Simulation summary

Ti3Ag3S8 (R-3m), Xe_i^×, vs. pure elements, 28 atoms/cell by hybrid DFT (HSE06) (remark: doubtful: it includes the strain energy of another functional's geometry) → energy of formation 2.7 eV